Computed values

| crystal | system | theory | remark | isotropic part of the ²⁹Si hyperfine tensor [MHz] | A$_{dip}$(²⁹Si) (A∥ = A$_{iso}$ + 2A_dip) [MHz] |
|---|---|---|---|---|---|
| zinc-blende SiGe | Cr atom occupying a Si lattice site, an ordered alloy, charge -1, spin 3/2, about C3v symmetry, nucleus: Si with 4 Ge at 2.37 to 2.41 Å, 3.87 Å from the atom with the most spin, mean of 3 alike | DD-PBE0 on HSE06 geometries | may be spin-contaminated; the isotropic part lacks core polarization | -4.76 | 0.26 |